formula; space group; theory; result
triclinic C₈H₉BrN₂O₄; P1̄; HSE06; "calculated least direct gap 3.06 eV; calculated band gap with spin-orbit coupling 3.06 eV"
monoclinic C₁₀H₁₄O₃; P2₁; r2SCAN+rVV10; "elastic constant (C11) 20.9 GPa; elastic constant (C12) 9.5 GPa; elastic constant (C13) 7.8 GPa; elastic constant (C22) 18.2 GPa; elastic constant (C23) 2.9 GPa; elastic constant (C33) 30.8 GPa"
rhombohedral CeCl₆Na₂; R3̄; r2SCAN+rVV10; "energy above hull 13 meV/atom; cohesive energy 3.83 eV/atom; density 2.70 g/cm³"
NiAlW2O8; P1; r2SCAN+U; "electrons per atom (filled shells, O 2p) 5.0; band centre from the valence band top (filled shells, O 2p) -4.85 eV"